First-principles data

Crystal & Theory & Remark & Result \\
\hline
CH$_{3}$CH$_{2}$CH$_{2}$CH$_{2}$/Mo(110) & rev-vdW-DF2 & - & shortest bond from adsorbate C to surface Mo 2.25 Å; shortest bond from adsorbate H to surface Mo 1.99 Å; longest C-C bond length within the adsorbate 1.53 Å; C-H bond length within the adsorbate 1.18 Å \\
CNH bound to the (001) face of β-Mo$_{2}$N terminated by both molybdenum and nitrogen & rev-vdW-DF2 & the program warned about an electronic state & shortest bond from adsorbate C to surface Mo 2.14 Å; shortest bond from adsorbate N to surface Mo 2.22 Å; C-N bond length within the adsorbate 1.37 Å; N-H bond length within the adsorbate 1.02 Å \\